Calculated properties

crystal	symmetry	case	method	remark	result
argutite (GeO$_{2}$)	-	substitutional Co on the Ge site, spin magnetic moments of 0 and 1 μB in charge states -1 and -2, respectively, metastable in charge state -2	r²SCAN	a lower electronic state was found; one charge would lose its carrier to a band	mass-weighted atomic displacement between the relaxed -1 and -2 charge states 1.16 amu^½ Å; largest shift in atomic position between the relaxed -1 and -2 charge states 0.10 Å
α-Al$_{2}$O$_{3}$	No. 167	Y-vacancy pair ($\mathrm{Y_{Al}}$–$\mathrm{Vac_{O}}$), spin-polarized, total moment 0 μB at charge state 0 and 1 μB at charge state -1	DD-r²SCAN	-	mass-weighted atomic displacement between the relaxed 0 and -1 charge states 1.89 amu^½ Å; largest shift in atomic position between the relaxed 0 and -1 charge states 0.17 Å
interstitial O near the interfaces of the Si(001)/SiO$_{2}$/HfO$_{2}$ stack	-	upper (001) Si/SiO$_{2}$ face, interface 1, 0.6 Å into Si, bonded to 2 Si (charge 0) or 2 Si (charge -2)	HSE	one site in one model; one charge is only metastable; its rebonding leaves an atom further out short of a bond; the defect moves or rebonds away from this site; not converged with the cell's size; its depth differs with its charge; this method missed its lab check; includes rebonding	ΔQ between the relaxed geometries of charge states 0 and -2 14.5 amu^½ Å
tetragonal SrTiO$_{3}$	No. 140	substitutional Tc on the Ti site, spin-polarized, total moment 3 μB at charge state 0 and 2 μB at charge state -1	DD-r²SCAN	depends on the cell's size; may include a distortion of the host itself	mass-weighted atomic displacement between the relaxed 0 and -1 charge states 2.02 amu^½ Å; largest shift in atomic position between the relaxed 0 and -1 charge states 0.09 Å
GaP	-	P antisite on the Ga site, spin-polarized, total moment 0 μB at charge state 0 and 1 μB at charge state -1	HSE	-	mass-weighted atomic displacement between the relaxed 0 and -1 charge states 2.07 amu^½ Å; largest shift in atomic position between the relaxed 0 and -1 charge states 0.21 Å
4H-SiC	No. 186	C-C pair ($\mathrm{C_{i}}$–$\mathrm{C_{i}}$), spin-polarized, total moment 1 μB at charge state +1 and 0 μB at charge state 0	HSE	-	mass-weighted atomic displacement between the relaxed +1 and 0 charge states 0.76 amu^½ Å; largest shift in atomic position between the relaxed +1 and 0 charge states 0.08 Å
InGaZnO4	P2/m	Hf on In's site next to a vacancy of Ga, with its cations ordered, on the In site with 6 O neighbours at a mean 2.19 Å, net spin 0 μB at charge +2 and 1 μB at charge +1, in a metastable form at charge +2 and +1	DD-r²SCAN	the same atoms are lower as another defect; the spin is unsure; may be a broken-symmetry spin state	mass-weighted atomic displacement between the relaxed +2 and +1 charge states 3.87 amu^½ Å; largest shift in atomic position between the relaxed +2 and +1 charge states 0.27 Å
GaN	-	Li-O pair ($\mathrm{Li_{Ga}}$–$\mathrm{O_{N}}$), spin-polarized, total moment 2 μB at charge state +1 and 1 μB at charge state 0	HISS	-	mass-weighted atomic displacement between the relaxed +1 and 0 charge states 2.01 amu^½ Å; largest shift in atomic position between the relaxed +1 and 0 charge states 0.28 Å